Computed values

Task: estimate the r2SCAN+rVV10 result for the etch step HCl(g) → Cl (on 2 Cu) + H (on 3 Cu) (HCl breaking its H-Cl bond) on bare Cu(110) (1.08 nm² cell).
Answer: zero-point correction to the adsorption energy before reaction 0 eV and zero-point correction to the reaction energy (from the separated reactants to the product) 0.01 eV

Task: estimate the r2SCAN+rVV10 result for the etch step (*Ge)2GeCl2 + HCl(g) → (*Ge)GeCl3 + *GeH (HCl breaking the Ge-Ge back bond; once the site has reacted with 1 HCl) on Ge(111) with one Cl on each top Ge atom (1.25 nm² cell) (remark: includes the strain of a crowded layer).
Answer: zero-point correction to the adsorption energy before reaction 0.03 eV

Q: What does r2SCAN+rVV10 give for the reaction B2H6(g) → BH3* + BH3(g) (dissociative adsorption) at two neighbouring top atoms (bare Si and bare Si) on Si(111) surface with its remaining dangling bonds terminated by H (1.15 nm² cell)?
A: The zero-point correction to the adsorption energy before reaction is 0.00 eV and the zero-point correction to the reaction energy (from the separated reactants to the separated products) is -0.23 eV.

Task: estimate the r2SCAN+rVV10 result for the etch step (*Ge)2(*SiCl)GeCl + Cl2(g) → (*Ge)2GeCl2 + *SiCl2 (Cl2 breaking the Ge-Si dimer bond) on (2×1) Si0.5Ge0.5(100) with one chlorine atom chemisorbed on each atom of the surface dimers (at the Ge that starts bonded to Cl at 2.16, Ge at 2.44, Ge at 2.45 and Si at 2.47 Å, whose 2.47 Å bond breaks, 1.22 nm² cell) (remark: one random arrangement of the alloy).
Answer: zero-point correction to the adsorption energy before reaction 0.01 eV and zero-point correction to the reaction energy (from the separated reactants to the product) 0.04 eV

Q: What does r2SCAN+rVV10 give for the reaction SiH4(g) + H* → SiH3* + H2(g) (exchange with a surface group; the molecule's Si atom gives one of its own H atoms to the leaving group, and takes the surface's) at a surface C atom at a step's edge on H-covered 4H-SiC(0001) surface with steps one bilayer high (2.62 nm² cell)?
A: The zero-point correction to the adsorption energy before reaction is 0.03 eV and the zero-point correction to the reaction energy (from the separated reactants to the separated products) is -0.13 eV.

Task: estimate the r2SCAN+rVV10 result for the etch step *GaCl + HCl(g) → *GaCl-Cl + H (on 1 N) (HCl splitting its H-Cl bond) on GaN(0001), with three Cl for every four top Ga atoms (at a site where one N atom starts bonded to Ga at 1.93, Ga at 1.94, Ga at 1.95, Ga at 1.98 Å, 1.05 nm² cell) (remark: the polar slab has an unscreened field).
Answer: zero-point correction to the adsorption energy before reaction 0.03 eV and zero-point correction to the reaction energy (from the separated reactants to the product) 0.16 eV

Q: What does r2SCAN+rVV10 give for the etch step F2(g) → F (on a further H) + F (on a further N), with the surface's N-H parted, which frees HF (the first reaction of F2 near the Si-N back bond of (*N)SiF3; once the site has reacted with 2 HF) on amorphous Si3N4 with surface concentrations [F] = 4.3 nm⁻² and [NH] = 4.3 nm⁻² (at a site with one Si that starts bonded to F at 1.57, F at 1.58, F at 1.58 and N at 1.67 Å, 1.16 nm² cell) (remark: one patch of a glass that a learned potential made; one site of one small amorphous model; the surface is metastable, as it has a lower form)?
A: The zero-point correction to the adsorption energy before reaction is 0.02 eV.

Q: What does r2SCAN+rVV10 give for the reaction MoO2Cl2 → MoO2Cl* + Cl* (dissociative adsorption) on clean (0001) surface of Co (0.84 nm² cell)?
A: The zero-point correction to the adsorption energy before reaction is -0.01 eV and the zero-point correction to the reaction energy (from the separated reactants to the product) is -0.01 eV.

Q: What does r2SCAN+rVV10 give for the reaction O-H* + SiMe3(OEt) → O-SiMe2(OEt)* + CH4 (first ligand exchange) on amorphous SiO2 with 4.1 OH per nm² (1.45 nm² cell) (remark: one patch of a glass that a learned potential made)?
A: The zero-point correction to the adsorption energy before reaction is 0.01 eV and the zero-point correction to the reaction energy (from the separated reactants to the separated products) is -0.04 eV.

Q: What does r2SCAN+rVV10 give for the reaction SiMe3(NMe2) → SiMe3* + NMe2* (dissociative adsorption) on bare MgO(100) (1.41 nm² cell)?
A: The zero-point correction to the adsorption energy before reaction is -0.01 eV and the zero-point correction to the reaction energy (from the separated reactants to the product) is -0.03 eV.

Q: What does r2SCAN+rVV10 give for the etch step HF(g) → F (on 1 Hf) + H (on 1 O) (HF splitting its H-F bond, starting over Hf and O) on amorphous HfO2 with 6.7 F per nm² (1.19 nm² cell) (remark: one patch of a glass that a learned potential made; the surface is metastable, as it has a lower form)?
A: The zero-point correction to the adsorption energy before reaction is 0.06 eV and the zero-point correction to the reaction energy (from the separated reactants to the product) is 0.10 eV.

Task: estimate the r2SCAN+rVV10 result for the etch step HCl(g) → Cl (on 3 Ru) + H (on 3 Ru) (HCl breaking its H-Cl bond) on adsorbate-free Ru(0001) (1.01 nm² cell).
Answer: zero-point correction to the adsorption energy before reaction 0.03 eV and zero-point correction to the reaction energy (from the separated reactants to the product) 0.02 eV